reaction AlH(CH3)2* → Al(CH3)2* + H* on Al-terminated θ-CuAl2(001) precovered with 2.2 hfac per nm², 1.83 nm² cell, hfac: hexafluoroacetylacetonate | r2SCAN+rVV10//rev-vdW-DF2 (remark: the same calculation in rev-vdW-DF2 missed its lab check on clean surfaces' barriers; the layer has a lower arrangement that the search missed; counts from the reactant's rearranged layer; the search may have missed a lower arrangement of the layer; the clean surface's cell may differ in width) | TS energy shift, covered minus clean surface, gas-referenced -0.07 eV
reaction Rh(C2H4)2(acac)* → Rh(CH3C(O)CHC(CH2)O)(C2H4)2* + H* on Rh(211) precovered with 7.9 O per nm², 1.78 nm² cell, acac: acetylacetonate | RPBE//rev-vdW-DF2 (remark: the surface itself rearranges; it binds differently on the clean surface) | TS energy shift, covered minus clean surface, gas-referenced 1.80 eV
SiH₃N(CH₃)₂(ads) → N(CH₃)₂(ads) + SiH₃(ads) on NiSi₂(111) (Si termination, Ni precoverage 15.6 nm⁻²), supercell area of 1.15 nm² | r2SCAN+rVV10//rev-vdW-DF2 (remark: the same calculation in rev-vdW-DF2 missed its lab check on clean surfaces' barriers; it binds differently on the clean surface; the clean surface's value is doubtful) | TS energy shift, covered minus clean surface, gas-referenced -0.95 eV
the reaction Ni(PF3)* → Ni* + PF3* on Ni-terminated δ-Ni2Si(100) (axes b < a < c) precovered with 1.9 PF3 per nm², 1.05 nm² cell | rev-vdW-DF2 (remark: this method missed its lab check on clean surfaces' barriers; the clean surface's value is doubtful) | TS energy shift, covered minus clean surface, gas-referenced 0.22 eV
surface reaction IrCl(CO)₃(ads) + B(ads) → Ir(CO)₃(ads) + BCl(ads) on Ir(111) bearing 21.3 preadsorbed B per nm², supercell area of 1.03 nm² | rev-vdW-DF2 (remark: this method missed its lab check on clean surfaces' barriers; the search may have missed a lower arrangement of the layer) | TS energy shift, covered minus clean surface, gas-referenced 1.75 eV
the reaction Al(C2H5)3* → Al(C2H5)2* + C2H5* on Al-terminated γ-TiAl(110) precovered with 6.6 C2H5 per nm², 1.37 nm² cell | r2SCAN+rVV10//rev-vdW-DF2 (remark: the same calculation in rev-vdW-DF2 missed its lab check on clean surfaces' barriers; the barrier may be too high, as the path starts above the reactants' lowest state; the saddle has no imaginary mode on a rigid slab; the surface itself rearranges; the layer rearranges into a higher form than its reference, and a lower one may exist; may include a further rebuilding of the surface; the slab's lower magnetic state isn't used; it binds differently on the clean surface) | TS energy shift, covered minus clean surface, gas-referenced 3.49 eV
dissociation of adsorbed SiH₂Cl₂ into adsorbed SiHCl₂ and H on PF₃-precovered Ni/Si-terminated NiSi(111) (2.6 PF₃/nm²), supercell area of 1.16 nm² | rev-vdW-DF2 (remark: this method missed its lab check on clean surfaces' barriers; the barrier may be too high, as the path starts above the reactants' lowest state; the layer rearranges into a higher form than its reference, and a lower one may exist; it binds differently on the clean surface) | TS energy shift, covered minus clean surface, gas-referenced 0.53 eV
reaction Ru(Me-amd)2(CO)2* → Ru(CH3NC(CH3)NCH2)(Me-amd)(CO)2* + H* on Al-terminated RuAl(100) precovered with 4.3 C2H5 per nm², 1.61 nm² cell, Me-amd: N,N'-dimethylacetamidinate | RPBE//rev-vdW-DF2 (remark: it binds differently on the clean surface) | TS energy shift, covered minus clean surface, gas-referenced 2.95 eV
dissociation of adsorbed Al(CH₃)₂Cl into adsorbed Al(CH₃)₂ and Cl on the C-covered, Al-terminated Al₃Ta(110) surface (8.6 C nm⁻²), supercell area of 1.4 nm² | r2SCAN+rVV10//rev-vdW-DF2 (remark: the same calculation in rev-vdW-DF2 missed its lab check on clean surfaces' barriers; the layer has a lower arrangement that the search missed; the surface itself rearranges; may include a further rebuilding of the surface; the clean surface was searched harder than the layer; the clean surface's value is doubtful; further bonds break past the saddle) | TS energy shift, covered minus clean surface, gas-referenced -1.85 eV
reaction Ru(Me-amd)2(CO)2* → Ru(CH3NC(CH3)NCH2)(Me-amd)(CO)2* + H* on Ru(0001) precovered with 3.8 NH per nm², 1.59 nm² cell, Me-amd: N,N'-dimethylacetamidinate | RPBE//rev-vdW-DF2 (remark: the clean surface was searched harder than the layer) | TS energy shift, covered minus clean surface, gas-referenced 1.36 eV
SiCl₄(ad) → SiCl₃(ad) + Cl(ad) on RuSi(110) (CsCl prototype, Ru/Si-terminated) with TMM precoverage 2.1 nm⁻², 0.97 nm² cell, tmm: trimethylenemethane | RPBE//rev-vdW-DF2 (remark: DFT didn't follow the whole path; the clean surface's value is doubtful) | TS energy shift, covered minus clean surface, gas-referenced -0.03 eV
reaction Si2Cl6* → 2 SiCl3* on Si-terminated PtSi(011) (axes b < a < c) precovered with 5.7 Cl per nm², supercell area of 1.58 nm² | r2SCAN+rVV10//rev-vdW-DF2 (remark: the same calculation in rev-vdW-DF2 missed its lab check on clean surfaces' barriers; the layer rearranges into a higher form than its reference, and a lower one may exist; a lower path, on which other bonds change too, may exist; the clean surface's value is doubtful; it binds differently on the clean surface) | TS energy shift, covered minus clean surface, gas-referenced 3.76 eV
dissociation of adsorbed SiH₂Cl₂ into adsorbed SiHCl₂ and H on the F-covered, Si-terminated TaSi₂(10-12) surface (15.7 F nm⁻²), supercell area of 1.53 nm² | optB88-vdW//rev-vdW-DF2 (remark: the same calculation in rev-vdW-DF2 missed its lab check on clean surfaces' barriers; the layer has a lower arrangement that the search missed; the surface itself rearranges; counts from the reactant's rearranged layer; the search may have missed a lower arrangement of the layer; may include a further rebuilding of the surface; it binds differently on the clean surface) | TS energy shift, covered minus clean surface, gas-referenced 1.97 eV
the reaction Mo((CH3)3CN)2(N(CH3)2)2* → Mo(CH3C(CH2)(CH3)N)((CH3)3CN)(N(CH3)2)2* + H* on Si-terminated tetragonal MoSi2(112) precovered with 19.4 Mo per nm², 1.65 nm² cell | r2SCAN+rVV10//rev-vdW-DF2 (remark: the same calculation in rev-vdW-DF2 missed its lab check on clean surfaces' barriers; the clean surface was searched harder than the layer; it binds differently on the clean surface) | TS energy shift, covered minus clean surface, gas-referenced -4.71 eV
the reaction SiH3N(CH3)2* → N(CH3)2* + SiH3* on Si-terminated C54-TiSi2(111) precovered with 4.4 CH3CH(CH3)O per nm², 1.36 nm² cell | rev-vdW-DF2 (remark: this method missed its lab check on clean surfaces' barriers; the layer has a lower arrangement that the search missed; the surface itself rearranges; counts from the reactant's rearranged layer; the top may be too high, as its layer is in a higher form than the reactant's; the search may have missed a lower arrangement of the layer; it binds differently on the clean surface; the clean surface's value is doubtful) | TS energy shift, covered minus clean surface, gas-referenced 3.37 eV
Co(CH₂CHCH₂)(CO)₃(ads) → Co(CH₂CHCH)(CO)₃(ads) + H(ads) on Si-terminated CoSi₂(111), CH₃-precovered at 5.4 nm⁻², supercell area of 1.49 nm² | rev-vdW-DF2 (remark: this method missed its lab check on clean surfaces' barriers; the surface itself rearranges; it binds differently on the clean surface) | TS energy shift, covered minus clean surface, gas-referenced 0.26 eV
Langmuir–Hinshelwood step WOCl₄* + Si* → WOCl₃* + SiCl* on Si-precovered (14.5 Si per nm²), Si-terminated tetragonal WSi₂(112), supercell area of 1.24 nm² | optB88-vdW//rev-vdW-DF2 (remark: the same calculation in rev-vdW-DF2 missed its lab check on clean surfaces' barriers; the surface itself rearranges; the search may have missed a lower arrangement of the layer; the clean surface was searched harder than the layer; only an estimate, as no saddle converged) | TS energy shift, covered minus clean surface, gas-referenced 0.39 eV
AlCl₃(ad) → AlCl₂(ad) + Cl(ad) on Al/Rh-terminated RhAl(110) precovered with 15.8 × 10¹⁴ Al atoms/cm², supercell area of 1.01 nm² | rev-vdW-DF2 (remark: this method missed its lab check on clean surfaces' barriers; the surface itself rearranges; the clean surface's value is doubtful) | TS energy shift, covered minus clean surface, gas-referenced 0.13 eV
loss of one N atom from adsorbed N₂O to the Mo(110) surface, leaving NO* and N*, at a CH₂CHCHCH₂ precoverage of 1.8 per nm², supercell area of 1.12 nm² | RPBE//rev-vdW-DF2 (remark: the layer has a lower arrangement that the search missed; the layer rearranges into a higher form than its reference, and a lower one may exist; the clean surface's value is doubtful) | TS energy shift, covered minus clean surface, gas-referenced 0.04 eV
the reaction ScCp3* → Sc(cyclo[CCHCHCHCH])Cp2* + H* on Al/Sc-terminated Al3Sc(111) precovered with 6.9 CH3 per nm², 2.03 nm² cell | r2SCAN+rVV10//rev-vdW-DF2 (remark: the same calculation in rev-vdW-DF2 missed its lab check on clean surfaces' barriers; the surface itself rearranges; the layer rearranges into a higher form than its reference, and a lower one may exist; it binds differently on the clean surface) | TS energy shift, covered minus clean surface, gas-referenced 1.05 eV
dissociation of adsorbed MoO₂Br₂ into adsorbed MoO₂Br and Br on the O-covered, Si-terminated Mo₃Si(110) surface (11.8 O nm⁻²), supercell area of 1.35 nm² | rev-vdW-DF2 (remark: this method missed its lab check on clean surfaces' barriers; the layer has a lower arrangement that the search missed; the saddle has no imaginary mode on a rigid slab; the surface itself rearranges; the layer rearranges into a higher form than its reference, and a lower one may exist) | TS energy shift, covered minus clean surface, gas-referenced 1.07 eV
the reaction SiH2I2* → SiH2I* + I* on Co/Si-terminated CoSi(100) precovered with 5.1 I per nm², 1.17 nm² cell | r2SCAN+rVV10//rev-vdW-DF2 (remark: the same calculation in rev-vdW-DF2 missed its lab check on clean surfaces' barriers; the layer rearranges into a higher form than its reference, and a lower one may exist; the search may have missed a lower arrangement of the layer; only an estimate, as no saddle converged; the slab's lower magnetic state isn't used; it binds differently on the clean surface) | TS energy shift, covered minus clean surface, gas-referenced 3.45 eV
reaction NiCp(NO)* → Ni(NO)* + (Cp)* on Al/Ni-terminated NiAl(110) precovered with 22.4 Ni per nm², supercell area of 0.94 nm² | optB88-vdW//rev-vdW-DF2 (remark: the same calculation in rev-vdW-DF2 missed its lab check on clean surfaces' barriers; the surface itself rearranges; the layer rearranges into a higher form than its reference, and a lower one may exist; the clean surface was searched harder than the layer; only an estimate, as no saddle converged; it binds differently on the clean surface) | TS energy shift, covered minus clean surface, gas-referenced -2.69 eV
the reaction AlI* → Al* + I* on Al/Co-terminated CoAl(110) precovered with 6.6 O per nm², 0.91 nm² cell | RPBE//rev-vdW-DF2 (remark: the clean surface's value is doubtful) | TS energy shift, covered minus clean surface, gas-referenced -0.36 eV